Compound, Space group, System, Theory, Result
(110)-oriented PaO2 surface, "Fm-3m, #225", 9.5-Å-thick slab, HSE06, DOS within ~0.2 eV of E_F 0.419 states/eV per atom
Ti3TaIn2C2, "P3m1, #156", -, r2SCAN, lattice parameter a 3.125 Å; c-axis length 14.27 Å; theoretical density 7.957 g/cm3; nearest-neighbor distance averaged over all atoms 2.351 Å; shortest interatomic contact 2.117 Å